| Formula | Case | Method | Remark | Magnitude of the difference between its faces' vacuum levels [eV] |
|---|---|---|---|---|
| unsupported 2-cation-layer HfO2 (-111) slab cleaved from the monoclinic P21/c phase | with 4 H2O taken up on each face per 44 Å² cell | r²SCAN on r²SCAN+rVV10 geometries | not checked against measurements; some molecules are loosely bound and turn easily; sensitive to the arrangement of H | 0.00 |